[r2SCAN+D3(BJ)] In3GaTeSe2S (Cm, monoclinic): mean electron mass = 0.17 electron masses